Simulation summary

Within DFT-PBEsol, a (100)-oriented Cr$_{3}$Co$_{2}$SiC surface (#227) is found to have a work function of 4.21 eV.